Simulation summary

## orthorhombic GaInAs₂ (Pmc2₁, no. 26), (110)-oriented surface, d_slab = 3.6 Å
sX-LDA results
remark: doubtful: it includes the strain energy of another functional's geometry
E_surf: 0.53 J/m2

## Ba4Sr4Ca5 (I4/m), (101) surface, 11.0 Å film
HSE06 results
remark: doubtful: it includes the strain energy of another functional's geometry
E_surf: 0.41 J/m2